Calculated properties

At the GGA-PBE level, a neutral H interstitial in 2H-SiC (space group P63mc) (48-atom cell, C-rich) shows an energy of formation of 2.9 eV.
At the GGA-PBEsol level, neutral antisite Sn on the Ge sublattice (Sn_Ge) in ordered Sn1.5Ge1.5N4 (space group R-3m, No. 166) (supercell size: 28 atoms, reference: pure elements) shows an energy of formation of 0.6 eV.
At the PBE+D3 level, a neutral Sn-on-Si antisite in SnSiO4 (space group Cmmm) (24-atom cell, from the pure elements) (remark: doubtful: it includes the strain energy of another functional's geometry) shows an energy of formation of 3.1 eV.
At the GGA-PBE level, a neutral Al vacancy in β1-Cu3Al (space group Fm-3m) (32-atom cell, Al-rich) shows an energy of formation of 1.8 eV.
According to DFT-LDA, a neutral native As interstitial (As_i) in ordered In0.5Ga0.5As0.5Sb0.5 (space group Pmm2, No. 25) (supercell size: 32 atoms, reference: pure elements) (remark: doubtful: it includes the strain energy of another functional's geometry) has an energy of formation of 1.9 eV.
According to rev-vdW-DF2, neutral antisite Te on the Ge sublattice (Te_Ge) in Sc2Ge2Te5 (space group P-3m1, No. 164) (supercell size: 36 atoms, reference: pure elements) has an energy of formation of 1.7 eV.
According to r2SCAN meta-GGA, a neutral Hf vacancy in Hf2Zr3N5 (space group C2/m) (30-atom cell, from the pure elements) (remark: doubtful: it includes the strain energy of another functional's geometry) has an energy of formation of 2.1 eV.
At the vdW-DF-cx level, a neutral O monovacancy (V_O) (site 2 of 8) in ordered Hf0.25Zr0.25Ti0.5O2 (space group Cm, No. 8) (supercell size: 36 atoms, reference: pure elements) (remark: doubtful: it includes the strain energy of another functional's geometry) shows an energy of formation of 6.0 eV.